{"compound": "bare (100) face of TiN", "system": "MoCl5 adsorbed on a full inhibitor layer of pentanenitrile (bound by BuCN → C5H8N* + ½ H2; 2.8 per nm²), less one molecule per cell,, slab cell with a surface area of 1.78 nm²", "method": "rev-vdW-DF2//r2SCAN+rVV10", "remark": "not checked against measurements; its electronic state is in doubt", "molecular adsorption energy (negative if bound) [eV]": -4.82}